rhombohedral TiCuAl5 (R3m) by HSEsol -> mean density of states in a window of roughly ±0.4 eV centred on E_F 0.473 states/eV per atom
Mo8Cr (I4/mmm), (110) surface, 13.1 Å film by HSE06 hybrid DFT (remark: doubtful: it includes the strain energy of another functional's geometry) -> surface energy γ 3.20 J m-2
tetragonal CaPd4In2 (P42/mnm), (100)-oriented surface, 11.7 Å film by HSE06 hybrid DFT -> calculated band gap 0.00 eV
orthorhombic CaZr2TeO8 (Cmmm), P at the O position (PO) (next to 1 Ca, 1 Te and 1 Zr), 1 in 16 by HSE06 hybrid DFT -> substitution energy E_sub 5.55 eV
rhombohedral Ag2CuAl2 (R3m), (11-20)-oriented surface, 4.3 Å film by HSE06 hybrid DFT -> workfunction 4.13 eV
trigonal Pt3Ag2 (P-3m1), (0001)-oriented surface, 11.8 Å film by EAM (force field) -> surface energy γ 2.83 J m-2
orthorhombic ScGe (scandium monogermanide) (Cmcm), As at the Ge position (AsGe), 7.14% As by r2SCAN meta-GGA -> mean density of states in a window of roughly ±0.4 eV centred on E_F 0.457 states/eV per atom
YAu2Ga2 (I4/mmm), neutral Y-on-Ga antisite, 25-atom cell, from the pure elements by r2SCAN meta-GGA -> ΔE_f 0.11 eV